V3CdN2 (P63/mmc, No. 194) by HSE06 → calculated band gap Eg 0.00 eV
ordered Zn2SnS1.5Se1.5 (Cm, No. 8) by BLYP (remark: doubtful) → harmonic mean of the directional hole effective masses 1.433 m_0
Mg2ZrCu (P4/mmm, No. 123) by EAM (force field) → lowest q = 0 optical phonon frequency ν_opt (minus sign if imaginary) 103.8 cm⁻¹
orthorhombic strontium stannate (Pnma, No. 62), under +5.4% shear between [001] and [010] by r2SCAN → calculated band gap Eg 2.57 eV [experiment: unstrained SrSnO3 (Pnma): band gap = 4.0 eV (approximate value)]